Simulation summary

crystal	space group	system	method	remark	result
CuGaSi₂Sr	I-4m2, No. 119	neutral Cᵢ, vs. pure elements, 25 atoms/cell	r²SCAN+D4	-	formation energy 2.1 eV
Ca₂Ni₃RhSb₄	P-4m2, No. 115	neutral Va_Sb (site 3 of 3), vs. pure elements, 30 atoms/cell	HSE06	doubtful: it includes the strain energy of another functional's geometry	formation energy 3.3 eV
Ca3N2	R-3c	(10-10) surface, 7.1 Å film	LDA	-	E_vac − E_CBM 0.9 eV
Hf2Mn3Ge	P63/mmc	(10-10) surface, 12.8 Å film	HISS	doubtful: it includes the strain energy of another functional's geometry	γ_surf 1.9 J m-2
AgMgO₆Se₂	C2/m, No. 12	neutral Oᵢ, 30 atoms per supercell	LDA	-	density of states within about 0.4 eV of the Fermi energy 0.204 states/eV per atom
Mo8Cr	I4/mmm	(110) surface, 13.1 Å film	HSEsol	doubtful: it includes the strain energy of another functional's geometry	γ_surf 3.4 J m-2
AgCo₂F₈Ni	-	(010)-oriented film, slab thickness of about 10 Å, indexed in the ordered cell, F atoms nearest the surface replaced with Br	HSE06	-	work function Φ 7.0 eV
InPd₈	I4/mmm, No. 139	(110)-oriented surface, t_film = 11.8 Å	HSE06	doubtful: it includes the strain energy of another functional's geometry	γ_surf 1.4 J m-2
cadmium silicon phosphide (CdSiP₂)	I-42d, No. 122	Cr_Cd, site fraction 1/10	r²SCAN	-	lattice parameter a 5.699 Å; c lattice constant 10.37 Å; ⟨dNN⟩ (dopant site, 4-fold coordination) 2.445 Å; ΔV/V (per-atom volumes) -0.932 %
Al₂PZr₆	P-62m, No. 189	(10-10)-oriented surface, t_film = 13.0 Å	LDA	-	work function Φ 3.9 eV
SeTeW	Pmmn, No. 59	P_Se, site fraction 1/8	r²SCAN+rVV10	-	substitutional energy 1.2 eV
Au₂NiZn₃	-	(101)-oriented film, roughly 9 angstroms thick, using the ordered phase's crystallographic axes	r²SCAN	-	work function Φ 4.3 eV
HfPd₂Sr	P4/mmm, No. 123	-	TM	-	density of states within about 0.2 eV of the Fermi energy 0.616 states/eV per atom; average Fermi velocity 4.541 10⁵ m/s
CoMg₂Sc₂	I4/mmm, No. 139	(101)-oriented surface, t_film = 12.3 Å	PBEsol+SOC	doubtful: it includes the strain energy of another functional's geometry	γ_surf 1.2 J m-2
Ag₂RuSc₃	P4/mmm, No. 123	-	HSE06	-	density of states within about 0.4 eV of the Fermi energy 0.491 states/eV per atom
barium gallate (BaGa₂O₄)	P6₃22, No. 182	-	r²SCAN	-	E_form -2.4 eV/atom
Cu₄Pt₅	I4/mmm, No. 139	-	PBEsol	-	lowest zone-center optical phonon frequency (negative if imaginary) 83.67 cm-1
iron(II) fluoride (FeF₂)	C2/m, No. 12	(110)-oriented surface, t_film = 9.2 Å	WC	not the ground state; doubtful: it includes the strain energy of another functional's geometry	γ_surf 0.4 J m-2
Bi₂OS₂	Cmme, No. 67	As_S (4-fold site), site fraction 1/12	r²SCAN+D3(BJ)	doubtful	total spin moment ms of the cell 0.345 μB; maximum local spin moment 0.112 μB
La₂SbSe	P4/mmm, No. 123	neutral Va_La (next to 4 Sb and 2 Se), 32 atoms per supercell	r²SCAN	-	average displacement of first-nearest-neighbor atoms away from the defect site -0.007 Å; maximum change in position of a host atom 0.098 Å
AgO₈ScTe₂	Cmmm, No. 65	(010)-oriented surface, t_film = 7.1 Å	PBEsol	-	work function Φ 5.9 eV
VWTaC3	P3m1	(11-20) surface, 4.6 Å film	r²SCAN	-	mean nearest-neighbour distance 2.074 Å; film thickness (nucleus to nucleus) 3.252 Å; minimum interatomic distance 1.979 Å
AgTe₂Tl₃	P2₁/c, No. 14	neutral Te_Ag, vs. pure elements, 24 atoms/cell	r²SCAN	-	formation energy 1.0 eV
Al₃RhSc₃Sn₂	P-62m, No. 189	(10-10)-oriented surface, t_film = 18.0 Å	r²SCAN	-	mean nearest-neighbour distance 2.688 Å; film thickness (nucleus to nucleus) 16.47 Å; minimum interatomic distance 2.544 Å